r2SCAN predicts that interstitial C in Ag [Fm-3m] (most stable site, C next to 6 Ag) has an energy quantum of the softest of the three localised carbon vibrations with the host held fixed of 52 meV, a ħω_2 of C in the frozen host (ω_1 ≤ ω_2 ≤ ω_3) of 52 meV and a ħω_max of the three C modes (fixed host) of 52 meV.

r2SCAN gives migration of the carbon interstitial in titanium mononitride [Fm-3m, cubic] (at rest C takes a site of N and pushes that atom out, at the highest saddle for diffusion in three dimensions, C next to 2 N) a lower vibrational energy ħω of C perpendicular to the migration path (host atoms fixed) of 97 meV and a higher vibrational energy ħω of C perpendicular to the migration path (host atoms fixed) of 101 meV.

r2SCAN gives an interstitial carbon atom (C_i) in molybdenum monophosphide [P-6m2, hexagonal] (another low site, C next to 1 P and 3 Mo, host P displaced off the lattice sites, 0.95 Å from the nearest ideal P site) an energy quantum of the softest of the three localised carbon vibrations with the host held fixed of 77 meV, a ħω_2 of C in the frozen host (ω_1 ≤ ω_2 ≤ ω_3) of 77 meV and a ħω_max of the three C modes (fixed host) of 121 meV.

r2SCAN gives C migration by the interstitial mechanism in Ta2N [P-31m] (at rest C takes a site of N and pushes that atom out, at the highest saddle for diffusion in three dimensions, C next to 4 Ta, host N displaced off the lattice sites) a lower vibrational energy ħω of C perpendicular to the migration path (host atoms fixed) of 40 meV and a higher vibrational energy ħω of C perpendicular to the migration path (host atoms fixed) of 128 meV.